Calculated properties

diffusion of the pair of substitutional Cl and a vacancy on Al sites along the Σ11 (113)[1-10] symmetric tilt grain boundary in L12 Al3Sc by RPBE (remark: not checked against measurements) -> segregation energy referenced to the identical defect in bulk Al3Sc (negative values favor segregation) -0.85 eV